According to r2SCAN + T-matrix and Boltzmann transport, Cl on As's site in zinc-blende InAs (space group F-43m) (charge +2, no free-carrier scattering, 1e20 defects/cm³) (remark: this method missed its lab check on dopants that give free carriers; the host's gap nearly or wholly closes in this functional) has a LTC at 300 K with the defect modelled solely by its mass difference ΔM of 22.8 W m-1 K-1.
According to B2GP-PLYP-D3(BJ)//ωB97X-D3(BJ), the gas-phase dissociative electron attachment e⁻ + InMeF(dmp) → InMe(dmp) + F⁻ (dmp: 3-dimethylaminopropyl) (remark: not checked against measurements) has a thermochemical threshold Eth(0 K) of 2.10 eV.
At the one-shot HSE06 on r2SCAN+rVV10 orbitals and geometries level, the 6-cation-layer unsupported (010) slab of polar Pmn2_1 HfO2 (indexed on a 3.4 × 5.1 × 3.8 Å cell, bare) (remark: not checked against measurements) shows a γ_surf (mean of both faces) of 0.88 J/m^2, a ΔE_tot w.r.t. the bulk P21/c phase of 371.2 meV per cation and an energy of the parent bulk crystal relative to the bulk monoclinic (P21/c) phase of 136.2 meV per cation.
At the HSE06 on r2SCAN geometries level, an O atom (bonded to 1 Ga and 2 Zn; 3.42 Å from the defect) at an O vacancy holding two H (charge +2; as one H on metal and a hydroxyl; the missing O was bonded to 2 In and 2 Ga; nearest metals Ga at 1.8 Å, In at 2.0 Å, Ga at 2.4 Å, In at 2.6 Å and In at 3.7 Å) in amorphous InGaZnO4 quenched at 270 K/ps (remark: such values missed their lab check; a learned potential made the glass) shows an oxygen-17 quadrupolar coupling C_Q of 5.58 MHz.
According to transition-state theory on ωB97M-V//r2SCAN+rVV10, the reaction O-H* + MoO2Br2 → O-MoO2Br* + HBr at a full inhibitor layer of acetic acid (bound by AcOH + OH* → C2H3O2* + H2O; 3.4 per nm²) on amorphous SiO2 with 4.1 OH per nm² (1.45 nm² cell, gas at 10 Pa) (remark: not checked against measurements; one patch of a glass that a learned potential made; the slab has a lower form; with estimated vibrations) has a common logarithm of the net per-site reaction rate in s⁻¹ at 250 °C, competition from other reactions ignored of -6.8, a common logarithm of the net per-site reaction rate in s⁻¹ at 400 °C, competition from other reactions ignored of -5.5 and a common logarithm of the net per-site reaction rate in s⁻¹ at 550 °C, competition from other reactions ignored of -4.7.
At the HSE06 on r2SCAN geometries level, an interstitial Y solute atom in hydrogen-containing amorphous silicon nitride (SiN:H, 20% H) (mean over cells' lowest sites) (remark: not checked against measurements; the glass is a bond-switching model) shows a (3+/1+) CTL above the VBM of 1.71 eV.
According to DFT-r2SCAN, an O atom (bonded to 2 In and 1 Ga; 3.51 Å from the defect) at interstitial H (charge -1; as a hydroxyl; nearest metals Zn at 2.4 Å, Ga at 2.5 Å, Zn at 2.6 Å, In at 2.8 Å and In at 3.0 Å) in In-Ga-Zn oxide (amorphous, 5:1:6 metal atomic ratio) (remark: not checked against measurements; a learned potential made the glass; it may ionize in a larger cell; metals trap two of the electrons, and in HSE06 such forms are almost never as stable as charge +1; without the cell's charged background, about 0.2 eV higher per unit of positive charge; with the core hole its sign may differ) has an O 1s XPS binding energy shift (initial-state approximation) referenced to the mean of all O sites in the defect-free film of -0.12 eV and an O 1s BE shift (initial state only, same atom, defective minus pristine) of -0.39 eV.
At the ωB97M-V/SMD//B3LYP-D4 level, the fourth transition state in the aqueous cleavage of the Ta-O bond of TaO(OH)2-OTaO(OH)2 (a cluster model of Ta2O5) by H2SO4 (3 further explicit waters, etchant at 1 mol/L, its parts already together, a path on which the metal first binds the new group; at this point: Ta-O breaks) shows a Ta-O Wiberg bond order (bond to the leaving group) of 0.04, a q_IAO(central Ta) of 2.05 e and an IAO atomic charge on the departing O atom of -0.70 e.
At the LC-ωPBE-D3(BJ)/SMD//B3LYP-D4 with no outer waters and a literature proton hydration energy level, the ionization of [Co(NH3)(H2O)5]²⁺ in water to H⁺ and the conjugate base [Co(NH3)(OH)(H2O)4]⁺ (remark: the same calculation in ωB97M-V/SMD missed its lab check; the method's mean absolute error on like measurements is 4.1 log units; a structure keeps a stray imaginary mode) shows a −log₁₀ Ka (T = 25 °C) of 11.2.
According to PBEsol at r2SCAN's lattice, C(N) in sinoite (disilicon dinitride oxide) (charge -1, C1 symmetry) has an average distance between the defect C atom and 3 neighboring Si atoms of 1.745 Å.
According to ωB97M(2)//PBE0-D3(BJ), the gas-phase reaction Al(EtCp)I2 → AlI2 + EtCp (remark: not checked against measurements) has a 298 K enthalpy of reaction of 329.1 kJ/mol.
According to rev-vdW-DF2, the elementary step RuH(PF2)2* + * → Ru(PF2)2* + H* on Ru(0001) (remark: this method puts whole depositions too far uphill) has an energy of reaction with all species adsorbed separately of -0.19 eV.